DFT results

TiMoN$_2$ (P6$_3$/mmc, hexagonal) ((0001) plane strained biaxially by +2%, remaining dimensions unchanged) was studied in PET-OMAD-S (machine-learned potential), where its energy relative to the unstrained structure equals 15.70 meV atom⁻¹ and its average in-plane normal stress (+ tensile, − compressive) equals 12.53 GPa.
Within r²SCAN, Ba$_2$PbSnO$_6$ (P4/mmm, tetragonal) ((001)-plane biaxial strain: +0.5%) is found to have an energy relative to the unstrained structure of 0.532 meV atom⁻¹ and an average in-plane normal stress (+ tensile, − compressive) of 1.430 GPa.
A 2D slab of gallium selenide (GaSe) (uniaxial Δa/a$_0$ = +1.6% at fixed transverse dimensions, with a the shortest lattice vector) was studied in PBEsol, where its energy relative to the unstrained structure equals 1.568 meV atom⁻¹ and its uniaxial stress as force per unit width (positive for tension) equals 1.150 N/m.
BeZn$_2$ (Amm2, orthorhombic) ((100) plane strained biaxially by +1%, remaining dimensions unchanged) was studied in MACE-MPA-0 (machine-learned potential), where its energy relative to the unstrained structure equals 1.308 meV atom⁻¹ and its average in-plane normal stress (+ tensile, − compressive) equals 1.649 GPa.
Cu$_2$CN$_2$ (I4/mmm, tetragonal) ((100)-plane biaxial strain: -0.75%) was studied in r²SCAN, where its energy relative to the unstrained structure equals 0.736 meV atom⁻¹ and its average in-plane normal stress (+ tensile, − compressive) equals -1.218 GPa.
Within PET-OMAD-S (machine-learned potential), ZrPtSi (P4$_2$22, tetragonal) (under uniaxial strain of -0.5% in the [100] direction) is found to have an energy relative to the unstrained structure of 0.109 meV atom⁻¹ and a tension-positive uniaxial stress of -0.306 GPa.
BaCd$_4$La (F$\bar{4}$3m, cubic) (under uniaxial strain of +1.5% in the [001] direction) was studied in PET-OMAD-S (machine-learned potential), where its energy relative to the unstrained structure equals 0.897 meV atom⁻¹ and its tension-positive uniaxial stress equals 0.723 GPa.
LaAgZnAs$_2$ (P3m1, trigonal) (under +3.6% shear between [1$\bar{1}$00] and [0001]) was studied in MACE-MPA-0 (machine-learned potential), where its energy relative to the unstrained structure equals 1.215 meV atom⁻¹ and its τ$_{shear}$ equals 0.534 GPa.
zinc-blende CdTe (F-43m) (+1.2% uniaxial strain along [111]) was studied in bond-order (force field), where its energy relative to the unstrained structure equals 0.769 meV atom⁻¹ and its tension-positive uniaxial stress equals 0.606 GPa.
Within SCAN, LiCaMg$_2$ (P4/mmm, tetragonal) ((001) plane strained biaxially by +3.6%, remaining dimensions unchanged) (remark: doubtful) is found to have an energy relative to the unstrained structure of 10.86 meV atom⁻¹.
Within PET-OMat-S (machine-learned potential), RhCo3 (P-6m2) (+1.2% uniaxial strain along [0001]) is found to have an energy relative to the unstrained structure of 1.639 meV atom⁻¹ and a tension-positive uniaxial stress of 3.701 GPa.
tricalcium tungstate (Ca$_3$WO$_6$) (R$\bar{3}$, rhombohedral) ((0001)-plane biaxial strain: +2%) was studied in CHGNet 0.3.0 (machine-learned potential), where its energy relative to the unstrained structure equals 4.466 meV atom⁻¹ and its average in-plane normal stress (+ tensile, − compressive) equals 2.499 GPa.